Formula; Space group; System; Theory; Remark; Metastable ε(+6/+7) − E_v [eV]; Metastable E_c − ε(+6/+7) [eV]
monoclinic hafnia; #14; substitutional Nb on the Hf site next to substitutional C on the O site; HSE; C_O–Nb_Hf(+7) may not be converged; 2.51; 3.18